We ran GGA-PBEsol on the (0 0 1) surface of C49 ZrSi2 (7.3-Å-thick slab) and found that its near-Fermi-level density of states (DOS, window half-width ≈ 0.2 eV) is 0.393 states/eV per atom.
When the (1 0 0) surface of monoclinic TaWGe2Si2 [C2/m, monoclinic] (16.4-Å-thick slab) is calculated with GGA-PBEsol, the near-Fermi-level density of states (DOS, window half-width ≈ 0.2 eV) is 0.499 states/eV per atom.
We ran WC+SOC on the (0 0 1) surface of tetragonal Au [I4/mmm, tetragonal] (8.6-Å-thick slab) (remark: doubtful) and found that its near-Fermi-level density of states (DOS, window half-width ≈ 0.2 eV) is 0.342 states/eV per atom.
When tetragonal TaNbN [P4/nmm, tetragonal] is calculated with GGA-PBE, the near-Fermi-level density of states (DOS, window half-width ≈ 0.2 eV) is 0.574 states/eV per atom, the isotropic shear modulus μ (Hill approximation) is 108.0 GPa, the VRH Young's modulus is 284.0 GPa, the elastic stiffness c11 is 427.1 GPa, the elastic stiffness c12 is 168.9 GPa and the elastic stiffness c13 is 182.5 GPa.
We ran LDA on the (11-20) surface of hexagonal IrAl3 [P63/mmc, hexagonal] (4.3-Å-thick slab) and found that its near-Fermi-level density of states (DOS, window half-width ≈ 0.2 eV) is 0.371 states/eV per atom.
We ran GGA-PBEsol on the (1 0 0) surface of tetragonal SrAl4 [I4/mmm, tetragonal] (8.8-Å-thick slab) and found that its near-Fermi-level density of states (DOS, window half-width ≈ 0.2 eV) is 0.431 states/eV per atom.
When the (11-20) surface of trigonal NiCo2Ge2 [P3m1, trigonal] (7.7-Å-thick slab) is calculated with LDA, the near-Fermi-level density of states (DOS, window half-width ≈ 0.2 eV) is 1.066 states/eV per atom.
We ran GGA-PBEsol on a (110)-oriented slab of AgCuAl2 (~8 Å thick, outermost Ag replaced by Pd) (remark: doubtful) and found that its near-Fermi-level density of states (DOS, window half-width ≈ 0.2 eV) is 0.324 states/eV per atom.
We ran LDA on a (001)-oriented slab of Na2CuInP2 (~7 Å thick, outermost Na replaced by Hg) and found that its near-Fermi-level density of states (DOS, window half-width ≈ 0.2 eV) is 0.500 states/eV per atom.
When the (0 0 1) surface of cubic NiAsSe [P213, cubic] (5.9-Å-thick slab) is calculated with r²SCAN, the near-Fermi-level density of states (DOS, window half-width ≈ 0.2 eV) is 0.804 states/eV per atom.
When trigonal GaAlNAs [P3m1, trigonal] is calculated with PW91, the near-Fermi-level density of states (DOS, window half-width ≈ 0.2 eV) is 0.144 states/eV per atom.
We ran PBE+D3(BJ) on a 2D form of hexagonal TaTe2 [P63/mmc, hexagonal] (1L) and found that its near-Fermi-level density of states (DOS, window half-width ≈ 0.2 eV) is 1.009 states/eV per atom.
When orthorhombic TiMoCu2 [Pmn21, orthorhombic] is calculated with vdW-DF, the near-Fermi-level density of states (DOS, window half-width ≈ 0.2 eV) is 1.184 states/eV per atom.
When orthorhombic RuZnB4 [Pmm2, orthorhombic] is calculated with GGA-PBE, the near-Fermi-level density of states (DOS, window half-width ≈ 0.2 eV) is 0.385 states/eV per atom, the isotropic shear modulus μ (Hill approximation) is 109.9 GPa and the VRH Young's modulus is 280.9 GPa.
When the (0001) surface of hcp Ni (10.0-Å-thick slab) is calculated with r²SCAN, the near-Fermi-level density of states (DOS, window half-width ≈ 0.2 eV) is 1.554 states/eV per atom, the degree of spin polarisation around EF is -81.63 % and the highest spin magnetic moment among all atomic sites is 0.763 μ_B.
When a 2D form of monoclinic MnPSe3 [C2/m, monoclinic] (2 monolayers) is calculated with rev-vdW-DF2, the near-Fermi-level density of states (DOS, window half-width ≈ 0.2 eV) is 0.411 states/eV per atom, the degree of spin polarisation around EF is 50.82 % and the highest spin magnetic moment among all atomic sites is 4.022 μ_B.
We ran GGA-PBEsol on the (0 1 0) surface of orthorhombic Sr2CuO3 [Immm, orthorhombic] (5.9-Å-thick slab) and found that its near-Fermi-level density of states (DOS, window half-width ≈ 0.2 eV) is 0.338 states/eV per atom.
We ran LDA (VWN) on a 2D form of trigonal HfSeTe [P3m1, trigonal] (1L) and found that its near-Fermi-level density of states (DOS, window half-width ≈ 0.2 eV) is 0.245 states/eV per atom.
When the (1 0 0) surface of orthorhombic HfPtGe2 [Pmn21, orthorhombic] (5.7-Å-thick slab) is calculated with AM05 (remark: doubtful), the near-Fermi-level density of states (DOS, window half-width ≈ 0.2 eV) is 0.296 states/eV per atom.
When the (1 0 0) surface of tetragonal LaCoSi [P4/nmm, tetragonal] (6.1-Å-thick slab) is calculated with vdW-DF-C09, the near-Fermi-level density of states (DOS, window half-width ≈ 0.2 eV) is 0.930 states/eV per atom and the highest spin magnetic moment among all atomic sites is 0.002 μ_B.
We ran GGA-PBE on the (1 1 0) surface of body-centered cubic V (6.4-Å-thick slab) and found that its near-Fermi-level density of states (DOS, window half-width ≈ 0.2 eV) is 1.690 states/eV per atom.
When the (100) surface of gamma-TiCu [P4/nmm] (10.9 Å film) is calculated with GGA-PBE, the near-Fermi-level density of states (DOS, window half-width ≈ 0.2 eV) is 0.874 states/eV per atom.
We ran RPBE on the (0 0 1) surface of rock-salt TiN (8.5-Å-thick slab) and found that its near-Fermi-level density of states (DOS, window half-width ≈ 0.2 eV) is 0.571 states/eV per atom.
We ran GGA-PBE on the (110) surface of TiMnZnPb [Pmm2] (7.1 Å film) (remark: doubtful) and found that its near-Fermi-level density of states (DOS, window half-width ≈ 0.2 eV) is 0.795 states/eV per atom, its degree of spin polarisation around EF is -22.59 % and its highest spin magnetic moment among all atomic sites is 3.129 μ_B.